crystal	case	theory	remark	net Bader charge of the tantalum atom under attack [e]	partial charge (Bader) on the leaving O [e]
amorphous Ta2O5 network	reaction Ta-O + H2 → Ta-H + H-O of one molecule with one Ta-O bond, at one 2.05 Å bond picked as typical, with the attacked Ta bonded to 6 O, and the leaving O to 3 Ta at angles of 108° and 124° to the bond, before the molecule comes	r2SCAN+rVV10	a learned potential made the glass	2.92	-1.26